Computed values

1. substitutional P on one Si site 1.9 Å below the Si-terminated NbSi2(10-12) surface: rev-vdW-DF2 (remark: this method missed its lab check on pure metals) substitution energy of P for Si (P referenced to gas-phase PH3 minus 3/2 H2, Si to solid Si) -0.75 eV, energy of segregation from the corresponding site 4.1 Å deep to this site (negative if favorable) -0.19 eV
2. [Mn(H2O)6]²⁺ + C6H4N3⁻ = [Mn(C6H4N3)(H2O)5]⁺ + H2O (aqueous), ligand, in any protonation state: benzotriazole: ωB97M-V/SMD//B3LYP-D4 with 12 explicit outer waters (remark: this method missed its lab check; the method's mean absolute error on like measurements is 1.8 log units) log stability constant (log₁₀ K) at 25 °C 1.6, ΔG° of reaction at 25 °C -9.1 kJ/mol
3. gaseous CoCl2(py)⁺, quintet, cation of: dichloro(pyridine)cobalt: ωB97X-D3(BJ) E_ZPE 2.575 eV
4. clean NiAl(110) slab, In atom (in C2H6In; bonded to 2 C, and to 2 Ni and 2 Al of the surface) of reacted InMe3 (split into C2H6In (on Al and Ni) and CH3 (on Al and Ni)), θ = 1.08 nm⁻²: PBEsol ΔSCF on r²SCAN+rVV10 geometries (remark: its lab check passed, but had no case like this; its calibration, in a metal, may not carry over; other products may be lower) Fermi-referenced In 3d5/2 XPS binding energy calibrated to a single measured peak 443.69 eV
5. gas-phase silylation Rh(acac)3 + SiH4 → Rh(SiH3)(acac)2 + Hacac, Hacac: acetylacetone (enol), acac: acetylacetonate: transition-state theory with Eckart tunneling on ωB97M-V//ωB97X-D3(BJ) (remark: not checked against measurements; part of the path wasn't followed, so the barrier may be higher) log10 of the per-collision reaction probability at 100 °C in the high-pressure limit -20.8, log10 of the per-collision reaction probability at 200 °C in the high-pressure limit -17.2, log10 of the per-collision reaction probability at 300 °C in the high-pressure limit -14.7, log10 of the per-collision reaction probability at 400 °C in the high-pressure limit -13.0
6. hydroxylated monoclinic HfO2(-111), with 2.3 terminal OH and 2.3 bridging OH per nm², surface Hf atom (bonded to 6 O, and to Cl of the adsorbate; 1.9 Å below the adsorbate-free surface's top heavy atom) beside intact adsorbed HCl, coverage 0.76 per nm²: r²SCAN ΔSCF on r²SCAN+rVV10 geometries (remark: its lab check passed, but had no case like this; its calibration, in a metal, may not carry over; at best metastable, as a reacted form is lower; less sure for a transition metal in a compound) hafnium 4f7/2 ionisation energy referred to the adsorbate-free surface's vacuum level after calibration against a single measured line 21.55 eV
7. aqueous reaction of water with Si(NH2)3-N(SiH3)2 (a model cluster for silicon nitride) that breaks the Si–N bond with the help of H2PO4⁻, with 3 extra explicit water molecules and 1 M etchant, via an associative route: ωB97M-V/SMD//B3LYP-D4 (remark: this method missed its lab check; probably overstates the barrier, as another protonated group would leave first; a lower path may exist; ωB97M-V's Si-N barriers are far below those from measured etch rates) activation free energy at 25 °C (largest rise from the reactants or any earlier minimum, on or off the pathway) 123.5 kJ/mol, log10(k_Eyring/s⁻¹) per bond at 25 °C with 1 mol/L etchant -8.8, log_10 of the per-bond second-order Eyring rate constant (M⁻¹ s⁻¹) at 25 °C in the dilute limit 3.9
8. amorphous SiO2 with 4.1 OH per nm², reaction nPrCOOH → C4H7O2* + H* (by O-H scission, opening one of the surface's Si-O bonds; nPrCOOH = butanoic acid), 1.45 nm² cell, gas at 10 Pa: transition-state theory on rev-vdW-DF2//r²SCAN+rVV10 (remark: this method missed its lab check on sticking probabilities; one patch of a glass that a learned potential made; the slab has a lower form; with estimated vibrations) log10 of the rate constant from the adsorbed state in s⁻¹ at 250 °C 0.0
9. amorphous Al2O3 surface bearing 7.2 OH groups per nm², reaction AlMe3 → AlMe2* + Me* (AlMe3 = trimethylaluminium) at a full inhibitor layer of aniline (bound by aniline + OH* → C6H6N* + H2O; 4.5 per nm²), cell footprint 1.11 nm², gas pressure set to 10 Pa: transition-state theory on optB88-vdW//r²SCAN+rVV10 (remark: not checked against measurements; from a constrained structure, not a true saddle; one patch of a glass that a learned potential made; the slab has a lower form; with estimated vibrations) log10 of the rate constant from the adsorbed state in s⁻¹ at 250 °C -7.2
10. ZnEt2 adsorbed on bare bixbyite In2O3(111), adsorbed without dissociation, 0.56/nm²: r²SCAN+rVV10 (remark: at best metastable, as a reacted form is lower in r2SCAN+rVV10) Bader net charge on the adsorbed molecule or its fragments 0.03 e, adsorption-induced vacuum level shift -0.25 eV
11. shorted capacitor of polar (Pca21) Hf0.5Zr0.5O2 (001) on W(110) and under Mo(110), 8 cation planes thick, ordered alloy, bcc W and bcc Mo strained to fit the film, abrupt single-domain model, polarization counted from cubic fluorite, polarized toward the top interface, planes counted from the interface that the polarization points away from: r²SCAN+rVV10 (remark: not checked against measurements) N(EF) in cation plane 7 0.0074 per eV per cation, N(EF) in cation plane 8 0.14 per eV per cation
12. amorphous multicomponent oxide with In, Ga and Zn cations in a mole ratio of 5:1:3, In atom (with a share of the trapped electrons; neighbours O at 2.20, 2.22, 2.23 and 2.25 Å; nearest metal In at 2.91 Å; 1.82 Å from the defect) at an O vacancy holding one H (charge -1; as H on metal; the missing O was bonded to 2 In, 1 Ga and 1 Zn; nearest metals In at 1.8 Å, In at 1.9 Å, In at 2.7 Å, In at 3.3 Å and Ga at 3.6 Å): LAK ΔSCF on r²SCAN geometries (remark: not checked against measurements; a learned potential made the glass; it may ionize in a larger cell; metals trap two of the electrons, and in HSE06 such forms are almost never as stable as charge +1; without the cell's charged background, about 0.2 eV higher per unit of positive charge) In 3d binding energy relative to the average for indium in the defect-free film -0.30 eV
13. gas-phase reaction AlH2(nPr) → AlH + C3H8: transition-state theory on ωB97M-V//PBE0-D3(BJ) (remark: not checked against measurements) decadic logarithm of k∞ in s⁻¹ at a temperature of 200 °C -15.8, decadic logarithm of k∞ in s⁻¹ at a temperature of 300 °C -10.9, decadic logarithm of k∞ in s⁻¹ at a temperature of 400 °C -7.4
14. hydrogen transfer from adsorbed SiHOCH(CH2N(CH3)2)(CH3) to the Si-terminated (111) face of NiSi2 (forming SiOCH(CH2N(CH3)2)(CH3)* + H*): rev-vdW-DF2 length of the breaking Si-H bond in the transition state 1.93 Å, magnitude of the imaginary vibrational wavenumber at the saddle point, slab kept rigid 690 cm^-1, net adsorbate charge at the transition state from Bader analysis -0.16 e, zero-point energy correction to the forward activation energy -0.10 eV
15. monoclinic (P21/c) ZrO2 with Al on 6.25% of the cation sites and compensating vacancies on 1.56% of the O sites, clamped to the polar phase's (001) plane at 0% biaxial strain, in its own lowest orientation, one quasi-random Zr30Al2O63 cell: r²SCAN+rVV10 average Born effective charge of Al 3.34 e, average Born effective charge of Zr 5.24 e, average Born effective charge of O -2.60 e
16. Al(CH3)2Cp adsorbed on Al/Rh-terminated RhAl(110): rev-vdW-DF2 (remark: this method missed its lab check) formation energy (against Al(CH3)2Cp(g)) -2.42 eV, formation energy referenced to solid Al and gas-phase CH4 and H2 4.63 eV
17. a-InGaZnO4 obtained at a quenching rate of 3 K ps⁻¹, O atom (bonded to 1 In, 1 Ga and 1 Zn; to 1 In, 1 Ga and 2 Zn without the defect; 2.84 Å from the defect) at an O vacancy (charge 0; the missing O was bonded to 1 In and 2 Ga; nearest metals Ga at 1.7 Å, In at 1.9 Å, Ga at 2.4 Å, In at 3.3 Å and Ga at 3.4 Å): LAK on r²SCAN geometries (remark: such values missed their lab check; a learned potential made the glass) ¹⁷O quadrupole coupling C_Q (eQV_zz/h) -3.69 MHz
18. gaseous Mg(OAc)2, name: bis(acetato)magnesium: binary-encounter-Bethe (BEB) theory on Hartree-Fock orbitals with an ωB97M-V threshold (remark: not checked against measurements) total electron-impact ionization cross section Q_ion(100 eV) 15.1 Å², total electron-impact ionization cross section Q_ion(200 eV) 12.7 Å², total electron-impact ionization cross section Q_ion(500 eV) 7.85 Å², total electron-impact ionization cross section Q_ion(1000 eV) 4.86 Å²
19. H adsorbed on free-standing monolayer 1T-PtS2: r²SCAN+rVV10 (remark: not checked against measurements) formation energy of the neutral defect relative to gas-phase H2 0.78 eV
20. the gas-phase reaction HfCp(NMe2)3 + HF → HfCpF(NMe2)2 + HNMe2: CCSD(T)//PBE0-D3(BJ) (remark: not checked against measurements) 298 K reaction enthalpy -112.1 kJ/mol
21. wurtzite Al0.67Sc0.33N with 16.7% Ga on the cation sublattice, (0001) layer biaxially strained by -3%, one Al24Sc16Ga8N48 quasirandom cell, no configurational averaging: r²SCAN+rVV10 (remark: not checked against measurements) ε⊥(0) relative to c at fixed strain 9.46, static k value along c at fixed strain 11.27
22. polar orthorhombic (Pca21) ZrO2 with Ga on 12.5% of the cation sites and compensating vacancies on 3.12% of the O sites, (001) film at 0% biaxial strain, one quasi-random Zr28Ga4O62 cell, single domain, axis 1 the long one and 3 along the polarization as counted from fluorite: r²SCAN+rVV10 (remark: not checked against measurements; the polar phase is strongly distorted) elastic stiffness coefficient c44 (Voigt notation) 65 GPa, elastic stiffness coefficient c55 (Voigt notation) 47 GPa, elastic stiffness coefficient c66 (Voigt notation) 61 GPa
23. gas-phase reaction GeCp2 + H2O → GeCp(OH) + CpH: ωB97M-V//PBE0-D3(BJ) (remark: not checked against measurements; the barrier from the reactants' complex may be much higher) ΔH‡ (298 K), one step, relative to separated reactants 50.1 kJ/mol, one-step Gibbs free energy barrier at 298 K and 1 bar relative to the separated reactants 98 kJ/mol, one-step Gibbs free energy barrier at 500 K and 1 bar relative to the separated reactants 131 kJ/mol, one-step Gibbs free energy barrier at 700 K and 1 bar relative to the separated reactants 164 kJ/mol
24. CHCHCHCHCHCH adsorbed on W(110): optB88-vdW//rev-vdW-DF2 (remark: the same calculation in rev-vdW-DF2 missed its lab check) E_f (vs. CH4(g), H2(g)) 3.67 eV
25. Ru(cyclo[CCHCHCHCHCH]) adsorbed on Al-terminated RuAl(100): rev-vdW-DF2 shortest interfacial Ru–Al bond, adsorbate Ru to surface Al 2.46 Å, shortest Ru_ads–Ru_surf distance 2.99 Å, shortest interfacial C–Al bond, adsorbate C to surface Al 2.04 Å, max. Ru-C bond length (adsorbate) 2.29 Å, r_max(C–C), adsorbate-internal bonds 1.44 Å
26. dissociative attachment process e + RuBr(CO)2 → Br⁻ + Ru(CO)2 in the gas phase: r²SCAN-D4//ωB97X-D3(BJ) (remark: not checked against measurements) 0 K thermochemical limit for the reaction 0.27 eV
27. Ti(0001) whose terrace holds 0.8 Cl atoms per nm², etch step *Ti + *Cl → TiCl(g) (the Ti is an adatom, and takes Cl from the terrace), in-plane supercell area: 1.19 nm2: r²SCAN+rVV10 (remark: r2SCAN+rVV10's magnetism here may be an artefact; the open-shell product is less sure) ZPE correction to the reaction energy toward the non-interacting products -0.04 eV
28. amorphous Ta2O5 with 4.7 OH per nm², reaction O-[C5H13O2Si]* + MoO2Cl2 → O-MoO2Cl* + [C5H13O2Si]Cl at a full inhibitor layer of trimethoxy(propyl)silane (bound by Si(nPr)(OMe)3 + H* → SiC5H13O2* + CH4O; 1.6 per nm²), less one molecule per cell,, 1.27 nm² cell: ωB97M-V//r²SCAN+rVV10 (remark: not checked against measurements; one patch of a glass that a learned potential made; the separated products may be too high; the slab has a lower form) reaction energy including product desorption, relative to the separated reactants 0.66 eV
29. gas-phase dissociative electron attachment e⁻ + BHEt → BH + C2H5⁻: r²SCAN-D4//ωB97X-D3(BJ) (remark: not checked against measurements) 0 K thermochemical limit for the reaction 4.16 eV
30. amorphous In-Ga-Zn oxide (In:Ga:Zn = 4:2:3), O atom (bonded to 1 In, 1 Ga and 2 Zn at 1.96 to 2.17 Å), defect-free, quenched sample 2: r²SCAN with semicore states (remark: such values missed their lab check; a learned potential made the glass) ¹⁷O quadrupole coupling C_Q (eQV_zz/h) 2.27 MHz
31. the reaction C2H5* → CH3* + CH2* on Si-terminated Mo5Si3(110): optB88-vdW//rev-vdW-DF2 (remark: the same calculation in rev-vdW-DF2 missed its lab check) forward activation barrier from the adsorbed reactant 2.25 eV
32. Pca2₁ ZrO2 with Si on 6.25% of cation sites, the dopants filling neighbouring cation planes one after another along b, no applied stress, Zr30Si2O64 model cell, single-domain crystal, axis convention: 1 the longest axis, 3 parallel to P on the fluorite-referenced branch: DFT-HSE06 (remark: not checked against measurements) 33 component of the piezoelectric strain tensor d -4.2 pm/V, 31 component of the piezoelectric strain tensor d -5.7 pm/V, 32 component of the piezoelectric strain tensor d -0.9 pm/V, 15 component of the piezoelectric strain tensor d -7.6 pm/V, 24 component of the piezoelectric strain tensor d 16.5 pm/V, effective piezoelectric coefficient d33,f of a clamped film along c -5.77 pm/V